Simulation summary

alpha-beryllium monoxide, Si_Be defect
functional: r²SCAN with HSE06 band edges
remark: the host's gap may be too narrow
(0/2−) transition level above the valence band: 7.92 eV
(0/2−) transition level below the conduction band: 1.65 eV

zirconium(IV) oxide (ZrO2) (P42/nmc), Cr_Zr defect
functional: G0W0@r²SCAN + r²SCAN relaxation energies
remark: less sure for a partly filled d or f shell; a charge may not be stable; the host's gap may be too narrow; not converged with the cell's size; not checked against measurements
(2+/+) double donor level above the valence band: 1.73 eV

single interstitial Tl atom in a-InGaZnO4, mean over cells' lowest sites
functional: r2SCAN
remark: not checked against measurements; a learned potential made the glass; charge or spin leaves the guest in some cells; a charge between them is left out, as it didn't stay on the guest
(3+/+) transition level above the valence band: 0.57 eV

4H-carborundum, B_C-P_C associate, in its lowest form at each charge
functional: DD-r²SCAN
remark: its two charges lie on unlike sites or axes; not checked against measurements
(+/0) donor level above the valence band: 0.66 eV
shift per unit pressure of the (+1/0) defect level measured from the valence band edge, ET − EV: 5 meV/GPa
d[EC − ε(+1/0)]/dP: -2 meV/GPa

wurtzite aluminium nitride, Hg_Al defect, net spin 2 μB at charge +1 and 1 μB at charge 0
functional: DD-r²SCAN
(+/0) donor level above the valence band: 1.06 eV
(+/0) donor level below the conduction band: 5.58 eV

in-layer S interstitial in free-standing GaS monolayer
functional: HSE06
remark: one charge is never the lowest in HSE06 (negative U); such values missed their lab check
(2+/+) double donor level above the valence band: 0.00 eV
(2+/+) double donor level below the conduction band: 3.24 eV
(+2/+1) charge transition level relative to the vacuum level: -6.77 eV
(+/0) donor level above the valence band: -0.04 eV
(+/0) donor level below the conduction band: 3.27 eV
(+1/0) charge transition level relative to the vacuum level: -6.81 eV

ordered Hf0.5Zr0.5O2 (P21), B_Zr defect, an ordered alloy
functional: DD-RSH-CAM
remark: this method missed its lab check
(3+/0) transition level above the valence band: 1.81 eV
(3+/0) transition level below the conduction band: 4.93 eV
(0/−) acceptor level above the valence band: 1.82 eV
(0/−) acceptor level below the conduction band: 4.92 eV

ordered Ge0.25Si0.75 (P-4m2), Ir_Ge defect, an ordered alloy
functional: HSE06
remark: spin-orbit coupling matters here, and is left out; less sure for a partly filled d or f shell; this method missed its lab check
(+/0) donor level above the valence band: 0.44 eV
(+/0) donor level below the conduction band: 0.48 eV
(0/−) acceptor level above the valence band: 0.76 eV
(0/−) acceptor level below the conduction band: 0.16 eV